Computed values

crystal; space group; system; functional; remark; overall energy of reaction per atom etched [eV]
LaCl3 (10-10) surface; -; reaction La* + 3 Cl* + Hacnac(g) → La vacancy + LaCl2(acnac)(g) + HCl(g) (acnac = 4-iminopent-2-en-2-olate) at a top La atom (originally bonded to 8 Cl), 1.96 nm² slab cell; RPBE//r²SCAN+rVV10; r2SCAN+rVV10 missed its lab check on which materials etch; 2.12
surface-fluorinated monoclinic ZrO2(-111) (F coverage: 18.0 atoms/nm²); -; "reaction Zr* + 4 F* + 4 SiBr4(g) → Zr vacancy + ZrBr4(g) + 4 SiFBr3(g) at a top Zr atom (originally bonded to 6 F; already out on the surface, 6.4 Å from its lattice site), restructured surface, 1.33 nm² supercell"; ωB97M-V//r²SCAN+rVV10; "r2SCAN+rVV10 missed its lab check on which materials etch; the surface has many rebuilt forms, and lower ones may exist; the surface is metastable, as it has a lower form"; 1.24
clean MgO(100); -; reaction Mg* + 2 HCl(g) + CH3CN(g) → Mg vacancy holding 2 H + MgCl2(CH3CN)(g) at a top Mg atom (originally bonded to 5 O), 1.41 nm² slab cell; ωB97M-V//r²SCAN+rVV10; not checked against measurements; 0.00
HfF4 (-111) surface; -; reaction Hf* + 4 F* + 3 Ga(NMe2)3(g) → Hf vacancy + HfF(NMe2)3(g) + 3 GaF(NMe2)2(g) at a top Hf atom (originally bonded to 6 F), 1.78 nm² slab cell; ωB97M-V//r²SCAN+rVV10; r2SCAN+rVV10 missed its lab check on which materials etch; 4.29
6-coordinate surface site on α-AlF3(01-12); -; reaction Al* + 3 F* + 3 SiBr4(g) → Al vacancy + AlBr3(g) + 3 SiFBr3(g) at a top Al atom (originally bonded to 6 F), 1.92 nm² slab cell; ωB97M-V//r²SCAN+rVV10; r2SCAN+rVV10 missed its lab check on which materials etch; 4.57
amorphous GaF3 model; -; reaction Ga* + 3 F* + Zn(C2H5)2(g) → Ga vacancy + GaF2(C2H5)(g) + ZnF(C2H5)(g) at a top Ga atom (originally bonded to 5 F), 1.39 nm² slab cell; rev-vdW-DF2//r²SCAN+rVV10; "r2SCAN+rVV10 missed its lab check on which materials etch; one site of one small amorphous model"; 1.68
fluorinated (110) surface of rutile SnO2 bearing 9.3 F atoms per nm²; -; reaction Sn* + 4 F* + Htfac(g) → Sn vacancy + SnF3(tfac)(g) + HF(g) (tfac = trifluoroacetylacetonate) at a top Sn atom (originally bonded to 5 O and 1 F), 1.29 nm² slab cell; rev-vdW-DF2//r²SCAN+rVV10; "r2SCAN+rVV10 missed its lab check on which materials etch; sensitive to the slab's thickness"; 4.50
solid SrF2; Fm-3m; etch reaction SrF2(s) + en(g) → SrF2(en)(g) (en = ethylenediamine); ωB97M-V//r²SCAN+rVV10; only r2SCAN+rVV10 has a lab check's verdict; 3.17
solid ScF3; Pm-3m; etch reaction ScF3(s) + 2 NMe3(g) → ScF3(NMe3)2(g); HSE06-D3(BJ)//r²SCAN+rVV10; only r2SCAN+rVV10 has a lab check's verdict; 0.91
solid CaF2; Fm-3m; etch reaction CaF2(s) + H2(g) → CaHF(g) + HF(g); rev-vdW-DF2//r²SCAN+rVV10; only r2SCAN+rVV10 has a lab check's verdict; 6.36
solid Ga2O3; C2/m; etch reaction 1/2 Ga2O3(s) + 3 Hdmae(g) → Ga(dmae)3(g) + 1.5 H2O(g) (dmae = 2-dimethylaminoethoxide); r²SCAN+rVV10; -; 0.42